DFT results

Calculations on inverse perovskite SnCa3O with PET-OMat-S+D3(BJ) (machine-learned potential) (remark: without LO-TO splitting) yield a maximum zone-center phonon frequency (no LO-TO splitting) of 303 cm^-1.

Calculations on Al2Ga3AsSb4 (Imm2) with DFT-r2SCAN (remark: without LO-TO splitting) yield a maximum zone-center phonon frequency (no LO-TO splitting) of 346 cm^-1.

Calculations on niobium tungsten sulfide (NbWS4) (Amm2) with GFN1-xTB (tight binding) (remark: doubtful: it relaxed to a cell whose proportions differ from the given one's by over 8%; without LO-TO splitting) yield a maximum zone-center phonon frequency (no LO-TO splitting) of 430 cm^-1.

Calculations on Ti3In intermetallic (I4/mmm) (-1% uniaxial strain along [001]) with DFT-PBEsol (remark: without LO-TO splitting) yield a maximum zone-center phonon frequency (no LO-TO splitting) of 262 cm^-1.

Calculations on calcium copper ruthenium germanide (CaCuRuGe2) (I-4m2) with DFT-r2SCAN (remark: without LO-TO splitting) yield a maximum zone-center phonon frequency (no LO-TO splitting) of 255 cm^-1.

With PET-OMat-S (machine-learned potential), we obtain for Ti2NiAl3 intermetallic (R-3m) (remark: without LO-TO splitting) a maximum zone-center phonon frequency (no LO-TO splitting) of 521 cm^-1.

Calculations on tungsten nitride (W2N) (P63/mmc) (+3% biaxial strain in the (10-10) plane) with DFT-PBEsol (remark: without LO-TO splitting) yield a maximum zone-center phonon frequency (no LO-TO splitting) of 525 cm^-1.

With DFT-PBEsol, we obtain for MoNi2Al (P4/mmm) (+4.5% shear strain between [110] and [001]) (remark: without LO-TO splitting) a maximum zone-center phonon frequency (no LO-TO splitting) of 350 cm^-1.

With PET-OMat-S (machine-learned potential), we obtain for SrMn2Sn2 intermetallic (I4/mmm) (remark: without LO-TO splitting) a maximum zone-center phonon frequency (no LO-TO splitting) of 198 cm^-1.

With optB88-vdW, we obtain for Cr3PtN (Pm-3m) (remark: not the ground state; doubtful; without LO-TO splitting) a maximum zone-center phonon frequency (no LO-TO splitting) of 654 cm^-1.

With DFT-PBEsol, we obtain for V6IrNi intermetallic (Pm-3) (remark: doubtful: two programs disagree under PBEsol; without LO-TO splitting) a maximum zone-center phonon frequency (no LO-TO splitting) of 330 cm^-1.

Calculations on strontium iridium germanide (Sr2Ir3Ge) (R-3m) with SevenNet-l3i5 (machine-learned potential) (remark: without LO-TO splitting) yield a maximum zone-center phonon frequency (no LO-TO splitting) of 169 cm^-1.

With DFT-PBEsol, we obtain for Sc2Au3Zn intermetallic (P-3m1) (remark: without LO-TO splitting) a maximum zone-center phonon frequency (no LO-TO splitting) of 236 cm^-1.

Calculations on potassium lithium antimonide (KLi2Sb) (R3m) with PET-OMat-S+D3(BJ) (machine-learned potential) (remark: without LO-TO splitting) yield a maximum zone-center phonon frequency (no LO-TO splitting) of 410 cm^-1.

Calculations on BaSrLa2Pt8 intermetallic (Immm) with DFT-PBEsol (remark: without LO-TO splitting) yield a maximum zone-center phonon frequency (no LO-TO splitting) of 193 cm^-1.

Calculations on strontium barium sulfide (Sr4BaS5) (I4/mmm) (on the lattice of Sr4PbS5) with DFT-r2SCAN (remark: without LO-TO splitting) yield a maximum zone-center phonon frequency (no LO-TO splitting) of 278 cm^-1.